{"compound": "Tm4LuOsTe4", "space_group": "P-1", "method": "r2SCAN+rVV10", "density [g/cm³]": 9.32, "energy above competing phases [meV/atom]": -33}
{"compound": "SrSn2Sb2As2", "space_group": "R-3m", "method": "r2SCAN meta-GGA", "density [g/cm³]": 5.88, "energy above competing phases [meV/atom]": 0, "cohesive energy [eV/atom]": 3.19, "states at Fermi level [per eV per atom]": 0.03}
{"compound": "Hf2NbFe", "space_group": "Cmcm", "method": "r2SCAN meta-GGA", "density [g/cm³]": 11.48, "energy above competing phases [meV/atom]": 152, "cohesive energy [eV/atom]": 5.90, "states at Fermi level [per eV per atom]": 0.93}
{"compound": "Ga8C", "space_group": "C2/m", "method": "r2SCAN meta-GGA", "density [g/cm³]": 5.72, "energy above competing phases [meV/atom]": 39, "cohesive energy [eV/atom]": 3.33, "states at Fermi level [per eV per atom]": 0.17}
{"compound": "Sr2Gd2O5", "space_group": "Cmcm", "method": "r2SCAN meta-GGA", "density [g/cm³]": 6.59, "energy above competing phases [meV/atom]": 33, "cohesive energy [eV/atom]": 6.23}
{"compound": "FeCoB", "space_group": "Ima2", "method": "r2SCAN meta-GGA", "density [g/cm³]": 7.85, "cohesive energy [eV/atom]": 5.43, "states at Fermi level [per eV per atom]": 0.485}
{"compound": "TiAsO3", "space_group": "Pmm2", "method": "r2SCAN+U+rVV10", "density [g/cm³]": 4.60, "energy above competing phases [meV/atom]": 163, "states at Fermi level [per eV per atom]": 0.06}
{"compound": "CsBiOF4", "space_group": "Pmma", "method": "r2SCAN meta-GGA", "density [g/cm³]": 5.16, "cohesive energy [eV/atom]": 3.52}